Computed values

gaseous CoCl2(thf)⁻, triplet, in loosely held pieces, anion of: dichloro(tetrahydrofuran)cobalt
functional: ωB97X-D3(BJ)
Hirshfeld charge on the Co atom: -0.05 e
Hirshfeld charge on each Cl atom: -0.42 e
Hirshfeld spin population on the Co atom: 1.93
Hirshfeld spin population on each Cl atom: 0.04